First-principles data

With HSE06@PBE, we obtain for y-Y<sub>2</sub>Si<sub>2</sub>O<sub>7</sub> a calculated smallest direct gap of 7.185 eV.
Calculations on 2H-WTe2 [P63/mmc] with B3PW91 yield a calculated smallest direct gap of 1.948 eV.